{"formula": "SeH + F⁺ dissociation channel of isolated SeHF⁺", "xc": "ωB97M-V//ωB97X-D3(BJ)", "remark": "not checked against measurements", "dissociation energy at 0 K [eV]": 10.88}
{"formula": "HF on Ir(111)", "xc": "rev-vdW-DF2", "adsorption-induced change in zero-point energy [eV]": 0.02, "net Bader charge of the adsorbate [e]": -0.07, "adsorption-induced work function change at a coverage of one adsorbate per 1.03 nm² [eV]": 0.62, "highest adsorbate normal-mode frequency (harmonic approximation) [cm⁻¹]": 3611}